Simulation summary

## amorphous InGaZnO4 of low density (5.24 g/cm³), O atom (bonded to 4 In at 2.11 to 2.50 Å), defect-free, quenched sample 2
r2SCAN with semicore states results
remark: such values missed their lab check; a learned potential made the glass
electric quadrupole coupling constant C_Q of the O-17 nucleus: 3.14 MHz